Simulation summary

- Sr2GeTe4 (space group P21/m): r²SCAN+rVV10 density 5.17 g/cm³
- Y4MgRu2Cu (space group R-3m): r²SCAN wavelength (dip in reflectance) 560 nm, reflectance (dip in reflectance) 47 %
- VF3 (space group P21/c): r²SCAN+U hole mass (along b) 4.7 m_e, hole mass (along c) 5.4 m_e
- Tl2Ba4O6(CO3) (space group Cm): r²SCAN electrons per atom (filled shells, C 2p) 1.4, band centre from the valence band top (filled shells, C 2p) -6.52 eV, electrons per atom (filled shells, O 2p) 5.1, band centre from the valence band top (filled shells, O 2p) -2.09 eV
- PdAgAl2 (space group P4/mmm): r²SCAN mean Bader charge (Pd) -1.97 e, mean Bader charge (Ag) -1.12 e, mean Bader charge (Al) 1.55 e
- Zr2FeGe2 (space group C2/m): r²SCAN states at the Fermi level per eV per atom of its element (Zr 4d) 0.54, states at the Fermi level per eV per atom of its element (Fe 3d) 0.68, states at the Fermi level per eV per atom of its element (Ge 4s) 0.008, states at the Fermi level per eV per atom of its element (Ge 4p) 0.090
- YFe4Sb2 (space group P42/mnm): r²SCAN + spin-orbit coupling magnetic anisotropy constant 0.74 MJ/m³, magnetic anisotropy energy 0.14 meV per magnetic atom, magnetic anisotropy field 1.9 T, magnetic hardness parameter 0.98, bound on the energy product 193 kJ/m³, spin magnetisation 0.99 T
- Y5As2O10Cl (space group C2/m): r²SCAN mean Bader basin volume (Y) 12.8 Å³, mean Bader basin volume (As) 13.7 Å³, mean Bader basin volume (O) 14.1 Å³, mean Bader basin volume (Cl) 27.2 Å³
- Rb3CaMg2Br9 (space group P-3m1): r²SCAN+rVV10 electron effective mass 0.34 electron masses
- Y3Ni3Al (space group Cmcm): r²SCAN absorption of a small sphere in water (400 to 700 nm) 19 μm²/μm³, absorption of a small sphere in water (700 to 1350 nm) 5.6 μm²/μm³
- CsPbYCl6 (space group P312): r²SCAN shifted to the HSE06 gap + spin-orbit coupling onset of direct absorption at 1 per μm 4.64 eV, computed onset above band gap 0.06 eV, onset of direct absorption at 10 per μm 4.71 eV, direct absorption at 589 nm 0.00 per μm, efficiency of an ideal solar cell 0.5 μm thick by direct absorption 0.0 %
- MoNi9In2 (space group P4/mmm): r²SCAN formation energy -0.06 eV per atom